Simulation summary

Ag₂HfS₃ in C2/m, monoclinic; r2SCAN; b-axis hole mass mh,b 0.50 mₑ; mh at 3° to the (100) plane normal 0.68 mₑ; hole band mass in a direction inclined at 3° to [001] 0.98 mₑ
MnPuO₄(OH)₂ in Cm, monoclinic; r2SCAN+U; 2p-projected electron count per O site in the occupied bands 4.6; barycentre of the filled part of the O 2p band referenced to the valence band edge Ev -2.95 eV; 1s-projected electron count per H site in the occupied bands 0.3; barycentre of the filled part of the H 1s band referenced to the valence band edge Ev -6.15 eV
WMo₃Se₄S₄ in P3m1, trigonal; r2SCAN+rVV10; formation energy -0.83 eV atom⁻¹
LaPtGa in P63/mmc; r2SCAN; 4s-projected electron count per Ga site in the occupied bands 1.2; centre of gravity of the occupied Ga 4s states with respect to the Fermi energy -6.54 eV; 4p-projected electron count per Ga site in the occupied bands 2.1; centre of gravity of the occupied Ga 4p states with respect to the Fermi energy -2.51 eV